DFT results

An N atom (in C8H20N2Si; bonded to 2 C and Si, and to Mo of the surface) of reacted SiH2(NEt2)2 (split into C8H21N2Si (on Mo) and H (on Mo)) on clean Mo(110) (surface coverage 0.65 nm⁻²) was studied in RPBE ΔSCF on r2SCAN+rVV10 geometries (remark: its lab check passed, but had no case like this; other products may be lower), where its binding energy of the N 1s photoemission line (zero at the Fermi level, calibrated using one measured line) equals 398.78 eV.
A surface N atom (bonded to 3 Ga, and to Ga of the adsorbate; 1.7 Å below the adsorbate-free surface's top heavy atom) beside the adsorbed product of the step N-GaMe2* + NH3 → N-GaMe(NH2)* + CH4 (earlier: GaMe3 binds at N-H and loses Me as CH4) on GaN(10-10), with one NH2 on each top Ga and one H on each top N (coverage 1.01 per nm²) was studied in HSE06 ΔSCF on r2SCAN+rVV10 geometries (remark: its lab check passed, but had no case like this; the product may have lower forms), where its binding energy E_b of the nitrogen 1s level with respect to the vacuum level of the surface without adsorbates (calibrated to one measured line) equals 401.25 eV and its nitrogen 1s core-electron binding energy shift (ΔCEBE) from the same level in the substrate equals 0.07 eV.
An added N atom (bonded to 2 Al at 1.84 to 2.32 Å and 3 Zn at 1.90 to 2.15 Å; 0.1 Å into the amorphous InGaZn4O7 from the interface) at an O vacancy with 2 N in place of 2 O beside it (charge 0; 0.7 Å into the amorphous Al2O3 from the interface) in a stack of amorphous Al2O3 on amorphous InGaZn4O7 was studied in r2SCAN ΔSCF on HSE06 geometries (remark: atoms' shifts narrowly missed their lab check; one small model of the interface; includes a wider rearrangement of the stack; atoms move off their sites), where its N 1s core-electron binding energy (CEBE) relative to E_v of amorphous InGaZn4O7, after one-point calibration to experiment equals 395.01 eV.
Within PBEsol ΔSCF on r2SCAN+rVV10 geometries, an N atom (bonded to 2 H and C, and to Hf of the surface; donating an H bond to O) of intact adsorbed tBuNH2 on hydroxylated m-HfO2(-111) slab with 2.3 singly coordinated and 2.3 bridge-bonded OH groups per nm² of surface (surface coverage 0.76 nm⁻²) (remark: its lab check passed, but had no case like this) is found to have a binding energy E_b of the nitrogen 1s level with respect to the vacuum level of the surface without adsorbates (calibrated to one measured line) of 404.17 eV.
Within HSE06 ΔSCF on r2SCAN+rVV10 geometries, an N atom (in C6H18N3Zr; bonded to 2 C and Zr; one of 2 alike) of the adsorbed product of the step O-H* + Zr(NMe2)4 → O-Zr(NMe2)3* + HNMe2 on chlorinated α-Al2O3(0001), with 5.1 terminal Cl and 5.1 bridging OH per nm² (surface coverage 0.73 nm⁻²) (remark: its lab check passed, but had no case like this; the product may have lower forms) is found to have a binding energy E_b of the nitrogen 1s level with respect to the vacuum level of the surface without adsorbates (calibrated to one measured line) of 404.94 eV.
Within HSE06 ΔSCF on r2SCAN+rVV10 geometries, an N atom (in C6H14N; bonded to 2 C, and to In of the surface) of the adsorbed product of the step SiH3(NiPr2) → SiH3* + NiPr2* on clean (110) surface of InAs (surface coverage 0.64 nm⁻²) (remark: its lab check passed, but had no case like this; the product may have lower forms) is found to have a binding energy E_b of the nitrogen 1s level with respect to the vacuum level of the surface without adsorbates (calibrated to one measured line) of 401.21 eV.
An N atom (in C6H19AlN3; bonded to 2 C and Al; accepting an H bond from O) of reacted Al(NMe2)3 (turned into C6H19AlN3 (with H from the slab, on O)) on Si(100)-(2×1):H,OH with one of each on every dimer and all OH along the same edge of the row (surface coverage 0.85 nm⁻²) was studied in HSE06 ΔSCF on r2SCAN+rVV10 geometries (remark: its lab check passed, but had no case like this; the surface is metastable, as it has a lower form; other products may be lower), where its binding energy E_b of the nitrogen 1s level with respect to the vacuum level of the surface without adsorbates (calibrated to one measured line) equals 402.74 eV.
Within HSE06 ΔSCF on r2SCAN+rVV10 geometries, a surface N atom (bonded to 2 H and Al, and to Ga of the adsorbate; donating 2 H bonds to N; 0.1 Å above the adsorbate-free surface's top heavy atom) beside intact adsorbed GaMe3 on NH2/H-terminated AlN(10-10) (one NH2 on each top-layer Al, one H on each top-layer N) (surface coverage 1.08 nm⁻²) (remark: its lab check passed, but had no case like this) is found to have a binding energy E_b of the nitrogen 1s level with respect to the vacuum level of the surface without adsorbates (calibrated to one measured line) of 402.58 eV and a nitrogen 1s core-electron binding energy shift (ΔCEBE) from the same level in the substrate of 1.64 eV.